Computed values

Compound  Symmetry  System  Method  Remark  CBM effective mass [m₀]  lab value
ordered InP0.8As0.2  R3m, No. 160  +4.5% shear deformation between [0001] and [1-100]  DFT-r2SCAN  -  0.06  -
wurtzite BP  P63mc, No. 186  +1% (0001) biaxial strain, out-of-plane dimension fixed  SCAN  -  0.34  unstrained BP (zincblende, F-43m): electron mass 0.67 m_e (300 K)
MgZn3O4  Pmm2  -1.6% uniaxial strain along [100]  PBE+U  -  0.26  -
Ge6SSe2Te3  C2/m, No. 12  -  vdW-DF-cx  doubtful  0.10  -